compound	symmetry	system	method	remark	result
loss of one H atom from adsorbed SiHF₂ to the Co/Si-terminated CoSi(100) surface, leaving SiF₂* and H*	-	-	RPBE//rev-vdW-DF2	a stray imaginary mode, so a lower structure may lie near; no saddle was found on the path	activation energy along the proposed path, from the adsorbed reactant 0.16 eV
t-HfO₂:Fe (P42/nmc) with 12.5% Fe on the cation sublattice and 3.12% charge-compensating V_O on the O sublattice	-	stress-free, Hf₂₈Fe₄O₆₂ SQS supercell, one configuration	r²SCAN+rVV10	the tetragonal cell is distorted, and is tetragonal only on average	crystal density 9.876 g/cm³; effective phonon frequency of the polar modes 275 cm⁻¹
InAs (F-43m) with Be on 3.7% of the In sites (6.6×10²⁰ cm⁻³)	-	periodic array of neutral dopants, at the undoped r2SCAN+rVV10 lattice, no spin-orbit coupling	DFT-r2SCAN	the same calculation in HSE06 missed its lab check	rigid-band blue shift of the absorption edge of the undoped host at the same hole density 0.431 eV; plasma effective mass of holes (undoped host, rigid bands, same carrier density) 0.478 m₀; unscreened plasma energy of the undoped host in the rigid-band approximation at the same hole concentration 1.38 eV
Al(CH3CH(CH2)CH3)2(CH3O) adsorbed on Al-terminated Al3Ta(110)	-	-	detailed balance with unit sticking on RPBE//rev-vdW-DF2	the same calculation in rev-vdW-DF2 missed its lab check on binding energies; a bond is so stretched that an adsorbate may be little more than its pieces; some starts fell apart, so it may be short-lived	log10(k_d/s⁻¹) for desorption at 200 °C 11.8; log10(k_d/s⁻¹) for desorption at 300 °C 13.1; log10(k_d/s⁻¹) for desorption at 400 °C 13.9
silicon	-	substitutional N dopant (NSi), charge state +1, free-carrier scattering neglected, defect concentration 1 × 10²⁰ cm⁻³, T = 300 K, RTA	PBEsol (partly with r²SCAN force constants) + T-matrix and Boltzmann transport	the same calculation in r2SCAN missed its lab check on dopants that give free carriers	phonon frequency at 50% cumulative lattice thermal conductivity 1.8 THz; phonon mean free path (MFP) at which cumulative κ reaches 50% of the total 1200 nm
antipolar orthorhombic (Pbca) Hf0.5Zr0.5O2 with Ca on 3.12% of the cation sites and compensating vacancies on 1.56% of the O sites	-	clamped to the polar phase's (111) plane at +3% biaxial strain, in its own lowest orientation, one quasi-random Zr16Hf15CaO63 cell	DFT-PBEsol	not checked against measurements	pseudocubic short-axis length 5.096 Å; pseudocubic lattice parameter b_pc, with a_pc ≤ b_pc ≤ c_pc 5.131 Å; largest of the three pseudocubic cell lengths 5.308 Å
single Mo adatom on a single pseudomorphic layer of Nb on Ta(110)	-	-	transition-state theory on r²SCAN+rVV10	not checked against measurements; the added element's arrangement is assumed	site-to-site jump frequency per path along the easiest direction at 25 °C 140000 s⁻¹; site-to-site jump frequency per path along the easiest direction at 100 °C 3.7e+06 s⁻¹; site-to-site jump frequency per path along the easiest direction at 250 °C 1.6e+08 s⁻¹; site-to-site jump frequency per path along the easiest direction at 400 °C 1.3e+09 s⁻¹
bare W(110)	-	reaction [C2H6N]* + HfCl4 → Cl* + [C2H6N]HfCl3 at a full inhibitor layer of tris(dimethylamino)(methyl)silane (bound by SiMe(NMe2)3 → SiC5H15N2* + C2H6N*; 1.3 per nm²), 1.48 nm² cell	r²SCAN+rVV10	an unconfirmed saddle	net Bader charge of the reacting W atom at the TS -0.01 e; net Bader charge of the reacting N atom at the TS -1.20 e; net Bader charge of the reacting Hf atom at the TS 2.32 e; net Bader charge of the reacting Cl atom at the TS -0.72 e
rhombohedral Mo₃S₃Br	R3̄	r2SCAN-relaxed structure	r²SCAN+SOC + Boltzmann transport with a constant mean free path	the same calculation in r2SCAN missed its lab check; a component's sign depends on the scattering that is assumed	low-field Hall coefficient R_0 for H ∥ a at T = 295 K 2.47 ×10⁻¹⁰ m³/C; ordinary Hall coefficient R_0 in the low-field limit (T = 295 K, H ∥ c, negative for electrons) 0.452 ×10⁻¹⁰ m³/C; orientationally averaged weak-field ordinary Hall coefficient at 295 K 1.80 ×10⁻¹⁰ m³/C
ethylbenzene-covered Ru(0001)	-	1.59 nm² cell, PhEt: ethylbenzene	rev-vdW-DF2	-	WF at 0.6 per nm² 4.48 eV; average net Bader charge on each adsorbate at 0.6 nm^-2 -0.33 e; WF at 1.3 per nm² 3.92 eV; average net Bader charge on each adsorbate at 1.3 nm^-2 -0.42 e; WF at 1.9 per nm² 3.49 eV; average net Bader charge on each adsorbate at 1.9 nm^-2 -0.50 e
IrClBr₂⁺ + Cl dissociation pathway of isolated IrCl₂Br₂⁺	-	-	ωB97M-V//ωB97X-D3(BJ)	not checked against measurements; a ground state's spin is unsure	energy of dissociation at 0 K 2.44 eV
bare Mo(110)	-	reaction Ru(tmm)(CO)3 → C7H5O3Ru* + H* (by C-H scission; Ru(tmm)(CO)3 = tricarbonyl(trimethylenemethane)ruthenium) at a full inhibitor layer of butanal (bound by butanal → C4H7O* + ½ H2; 5.9 per nm²), less one molecule per cell,, 1.54 nm² cell	rev-vdW-DF2//r²SCAN+rVV10	not checked against measurements; the inhibitors move aside, over an unknown barrier	energy change of reaction from isolated reactants to adsorbed products 0.02 eV
trimethylsilylated α-cristobalite SiO₂(101) (2.4 OSiMe3/nm², 2.4 OH/nm²)	-	C atom (in C2H6N; bonded to 3 H and N; C-N 1.46 Å; one of 2 alike) of reacted Sn(NMe2)4 (split into C4H12N2Sn (with no bond to the surface), C2H6N (on Si) and C3H9N (with CH3 from the slab, with no bond to the surface)), adsorbed at a surface density of 0.61 × 10¹⁴ per cm²	HSE06 ΔSCF on r²SCAN+rVV10 geometries	its lab check passed, but had no case like this; one of several forms of this termination; other products may be lower	BE(C 1s) relative to E_vac of the surface prior to adsorption (single-line experimental calibration) 290.73 eV
gaseous [Sc(OSiMe3)3]2	-	-	PBE0-D3(BJ)	-	magnitude of the dipole moment 0.42 D; energy of the highest-lying occupied molecular orbital -7.57 eV; calculated HOMO–LUMO gap 6.66 eV; zero-point correction 1818.5 kJ/mol; standard molar entropy at 298 K 1306 J/(mol K); harmonic frequency of the strongest IR band 974 cm⁻¹
H₂O₂ on bare alpha-Al₂O₃(0001)	-	molecular adsorption, coverage 0.73 nm⁻²	r²SCAN+rVV10	-	q_ads (Bader, net) -0.05 e; adsorbate-induced shift of the vacuum level 0.07 eV
H-covered Ge(001)-2×1	-	reaction PH3(g) + H* → PH2* + H2(g) (exchange with a surface group; the two bonds swap partners) at a surface Ge atom, 2.56 nm² cell	transition-state theory on HSE06-D3(BJ)//r²SCAN+rVV10	not checked against measurements	log10(rate/s⁻¹) per free site from the gas at 1 Torr, 300 °C -13.1; log10(rate/s⁻¹) per free site from the gas at 1 Torr, 400 °C -10.6; log10(rate/s⁻¹) per free site from the gas at 1 Torr, 500 °C -8.8; base-10 logarithm of the rate constant (s⁻¹) at 300 °C, with the adsorbed state as the initial state -6.3; base-10 logarithm of the rate constant (s⁻¹) at 400 °C, with the adsorbed state as the initial state -3.5; base-10 logarithm of the rate constant (s⁻¹) at 500 °C, with the adsorbed state as the initial state -1.5
perovskite SrTiO3 with 1 La for Sr and 1 Li for Sr in 8 formula units	-	lowest arrangement found, stress-free, space group Amm2	r²SCAN+rVV10	not checked against measurements	average distance from Ti to its bonded neighbors 1.941 Å; shortest Ti–X bond (X = any bonded atom) 1.846 Å; CN_eff(Ti) 5.7; Δr_max(Ti) from the ideal site 0.15 Å; Δr_max(O) from the ideal site 0.34 Å
TiN	Fm-3m	W on Ti's site, rich limits set by the pure elements or spontaneous vacancies, ignoring other compounds	optB86b-vdW on r²SCAN geometries	not checked against measurements	heat of solution of bulk tungsten at the Ti-rich limit 2.52 eV; heat of solution of bulk tungsten at the N-rich limit 0.00 eV
SiCl3OH adsorbed on Si-terminated Mo3Si(110)	-	-	rev-vdW-DF2	this method missed its lab check on binding energies	free energy of adsorption with harmonic vibrational contributions at 200 °C and 10 Pa 0.72 eV; free energy of adsorption with harmonic vibrational contributions at 300 °C and 10 Pa 0.98 eV; free energy of adsorption with harmonic vibrational contributions at 400 °C and 10 Pa 1.23 eV
Co(0001) (clean surface)	-	inhibitor layer of butanal (bound by butanal → C4H7O* + ½ H2), 1.47 nm² slab cell, inhibitor loading 0.7 molecules/nm²	r²SCAN+rVV10	-	work function (WF) 4.62 eV
monoclinic hafnia	P2₁/c	H substitutional on O (HO), threefold O site, charge -1, H relaxed off the site, no free-carrier scattering, 1e20 defects/cm³, 300 K, relaxation-time approximation	PBEsol (partly with r²SCAN force constants) + T-matrix and Boltzmann transport	the same calculation in r2SCAN missed its lab check on dopants that give free carriers; the defect's scattering is probably a little low; the change in the bonds probably reaches beyond the atoms calculated; the host's anharmonic force constants fit less well than usual; rough, as an atom is too loosely held to be harmonic	phonon frequency at 50% cumulative lattice thermal conductivity 2.1 THz; phonon mean free path (MFP) at which cumulative κ reaches 50% of the total 30 nm
Ta on Ti's site in amorphous TiN	-	mean over sites	PBEsol on r²SCAN geometries	not checked against measurements; a learned potential made the glass; sites were chosen for an easy hop of the host's atom	impurity–vacancy binding energy with a neighboring V_Ti (positive values mean attraction) 0.06 eV; vacancy exchange barrier with a neighboring Ti vacancy 2.10 eV; excess activation energy of vacancy-mediated hopping over Ti's own (hop barrier difference less vacancy binding) 0.55 eV
amorphous InGaZnO₄ generated with a cooling rate of 3 K/ps	-	O atom (bonded to 1 In, 2 Ga and 1 Zn; to 1 In and 2 Ga without the defect; 2.80 Å from the defect) at an O vacancy holding one H (charge +1; as H on metal; the missing O was bonded to 2 Ga and 2 Zn; nearest metals Zn at 1.6 Å, Zn at 2.2 Å, Ga at 2.3 Å, Ga at 2.6 Å and Ga at 3.5 Å)	LAK on r²SCAN geometries	such values missed their lab check; a learned potential made the glass	¹⁷O quadrupolar coupling constant C_Q 4.90 MHz
carbon-doped oxide (SiCOH) with one CH3 per Si (amorphous Si₂₂C₂₂O₃₃H₆₆ model)	-	one N2 molecule	rev-vdW-DF2 on r²SCAN+rVV10 geometries	not checked against measurements; the glass is a bond-switching model	median over 5 cells of the minimum solution energy (relative to the free gas, negative if bound) -0.18 eV
the reaction AlH(EtCp)* → Al(EtCp)* + H* on Al/Ir-terminated IrAl(110)	-	-	RPBE//rev-vdW-DF2	DFT didn't follow the whole path	forward activation barrier from the adsorbed reactant 0.70 eV
amorphous Ga₂O₃ (a-Ga₂O₃)	-	Ga atom (bonded to 4 O; 2.79 Å from the defect) at an O vacancy holding two H (charge 0; as two H on metals; the missing O was bonded to 3 Ga; nearest metals Ga at 1.8 Å, Ga at 1.8 Å, Ga at 2.5 Å, Ga at 3.1 Å and Ga at 3.5 Å)	DFT-r2SCAN	not checked against measurements; a learned potential made the glass; with the core hole its sign may differ	initial-state gallium 1s core-electron binding energy minus its mean value in the film without defects 0.16 eV; initial-state gallium 1s core-electron binding energy minus that of the same atom without the defect 0.03 eV
gaseous SeMeCl⁻	-	doublet, anion of: chloro(methyl)selenium	ωB97X-D3(BJ)	-	Hirshfeld atomic charge of Se -0.26 e; Hirshfeld charge on the CH₃ ligand -0.13 e; Hirshfeld atomic charge of Cl -0.62 e; Hirshfeld ρ_s(Se) 0.70; Hirshfeld spin on the Me ligand 0.04; Hirshfeld ρ_s(Cl) 0.25
Ca-doped wurtzite ZnO with Ca on 8.33% of cation sites	-	(0001) film, -3% epitaxial strain, one Zn₄₄Ca₄O₄₈ SQS supercell	DFT-PBEsol	the same calculation in r2SCAN+rVV10 missed its lab check	ε_∞ perpendicular to c 4.85; optical dielectric constant along the c-axis 5.05
an extra La atom in amorphous silicon oxycarbide with 9% C and no H	-	mean over cells' lowest sites	DFT-r2SCAN	not checked against measurements; the glass is a bond-switching model; a charge between them is left out, as it didn't stay on the guest	ε(3+/+) − E_v 1.78 eV
C54 TiSi2(001) with one adsorbed Cl atom per cell	-	157 Å² surface cell, with a the shortest axis and c the longest	DFT-r2SCAN	the bare face reconstructs in this cell	mean Ti-Cl bond length at the interface with the substrate, added-atom bonds only 2.28 Å
gas-phase reaction between SiH₃N(CH₃)₂ and atomic H yielding SiH₂N(CH₃)₂ and H₂ by abstraction	-	-	r²SCAN-D4//ωB97X-D3(BJ)	-	enthalpy change of the reaction at 298 K -76.1 kJ/mol
the reaction AlH(N(CH3)3)* → AlH* + N(CH3)3* on Ir(111)	-	-	harmonic transition-state theory on RPBE//rev-vdW-DF2	a bond is so stretched that an adsorbate may be little more than its pieces; the barrier may be far too high, as the path may not begin at the reactant's lowest pose	log₁₀ of the forward rate constant k_f (s⁻¹) at 200 °C 1.0; log₁₀ of the forward rate constant k_f (s⁻¹) at 300 °C 3.2; log₁₀ of the forward rate constant k_f (s⁻¹) at 400 °C 4.7